Computed values

When the (010) face of RaS<sub>2</sub> (C2/c, no. 15) (thickness t = 7.2 Å) is calculated with HSE12s, the electron affinity is 1.5 eV.
When the (010) face of CuBSe<sub>2</sub> (Pna2<sub>1</sub>, no. 33) (thickness t = 7.3 Å) is calculated with r2SCAN, the surface energy is 0.2 J/m2.
We ran r2SCAN on the Zn<sub>Pd</sub> defect in La<sub>5</sub>PdCu<sub>2</sub> (Fmmm, no. 69) (1 in every 4 substituted) and found that its density of states within about 0.4 eV of the Fermi level is 1.156 states/eV per atom.
We ran LDA (VWN) on SrPb<sub>2</sub>Te<sub>2</sub>Se (Immm, no. 71) and found that its hole mass (harmonic mean over directions) is 0.182 m_e.
When the (11-20) face of La<sub>2</sub>CoRhO<sub>6</sub> (R-3, no. 148) (thickness t = 8.4 Å) is calculated with r2SCAN, the work function is 5.1 eV.
When the V<sub>W</sub><sup>×</sup> defect (site 3 of 4) in TaW<sub>4</sub>MoN<sub>6</sub> (P3m1, no. 156) (48 atoms/cell) is calculated with PBEsol, the density of states within about 0.4 eV of the Fermi level is 0.596 states/eV per atom.
When the (100) face of SrMg<sub>2</sub>Ag<sub>4</sub> (I4/mmm, no. 139) (thickness t = 7.2 Å) is calculated with HSE06, the work function is 3.8 eV.
We ran r2SCAN on a neutral Pt vacancy (site 5 of 5) in ScPt12Sn3 (P4/mmm) (32-atom cell, from the pure elements) and found that its defect formation energy is 0.6 eV.
When the V<sub>Na</sub><sup>×</sup> defect in NaHF<sub>2</sub> (Pnnm, no. 58) (32-atom supercell, referenced to the pure elements) is calculated with PBEsol, the defect formation energy is 7.1 eV.
When rutile-type IrO<sub>2</sub> is calculated with r2SCAN, the density of states within about 0.4 eV of the Fermi level is 0.476 states/eV per atom.
When Ca<sub>2</sub>BiF (P2<sub>1</sub>/c, no. 14) is calculated with PBEsol, the transverse speed of sound in a polycrystal is 2.123 km/s and the elastic Debye temperature is 238.5 K.
When TiTe3 (P21/m) is calculated with HSEsol, the theoretical band gap is 0.0 eV.
When the In<sub>Cd</sub> defect in BaCdOSe (P6<sub>3</sub>mc, no. 186) (1 in every 8 substituted) is calculated with r2SCAN, the lattice constant a is 4.344 Å, the lattice constant c is 12.58 Å, the mean distance from the doped site to its nearest neighbour is 2.062 Å and the change in volume per atom is 0.935 %.
We ran MACE-MPA-0 (machine-learned potential) on ScSnO<sub>2</sub> (R-3m, no. 166) (remark: without LO-TO splitting) and found that its top optical phonon is 480 cm-1.
We ran HSE06 on the (110) surface of Sc5CoAg4 (P4/mmm) (9.2 Å film) (remark: doubtful) and found that its work function is 3.5 eV.
When the (100) face of TiVO<sub>4</sub> (Pmma, no. 51) (thickness t = 3.8 Å) is calculated with HSE06 (remark: doubtful: the result may have an error that comes from the set-up or the analysis), the largest spin moment on one atom is 0.811 μB.
We ran MACE-MPA-0 (machine-learned potential) on K<sub>2</sub>PdHg<sub>2</sub>Cl<sub>8</sub> (C2/m, no. 12) and found that its energy of formation is -1.1 eV/atom.
We ran PBEsol on HgCd<sub>2</sub>SSe<sub>2</sub> (P1, no. 1) (remark: doubtful: it relaxed to a cell whose proportions differ from the given one's by over 8%) and found that its bulk modulus is 55 GPa.
We ran r2SCAN on the La<sub>Y</sub><sup>×</sup> defect in La<sub>3</sub>YGa<sub>4</sub> (P4/mmm, no. 123) (32-atom supercell, referenced to the pure elements) and found that its defect formation energy is 0.1 eV.
When MoCuRu<sub>3</sub>Ni<sub>3</sub> (Pmm2, no. 25) is calculated with r2SCAN, the energy of formation is 0.1 eV/atom.
We ran PBEsol+DMFT on a neutral O vacancy (next to 1 Hf and 2 Nb) in HfNb2TiO8 (C2) (36-atom cell) and found that its largest lasting moment of a d shell in the paramagnet is 0.942 μB and its largest instantaneous moment of a d shell is 1.487 μB.
We ran PET-OMat-S (machine-learned potential) on Ag substituting for Bi in Au5CuBi (P4/mmm) (1 in 4) and found that its substitution energy is 0.1 eV.
We ran r2SCAN+D3(BJ) on ScAsS<sub>3</sub> (P2<sub>1</sub>/m, no. 11) and found that its volume is 21 Å³/atom.
When the (010) face of Ca<sub>6</sub>PdAu<sub>5</sub> (Cmmm, no. 65) (thickness t = 22.6 Å) is calculated with LDA, the density of states within about 0.2 eV of the Fermi level is 0.657 states/eV per atom.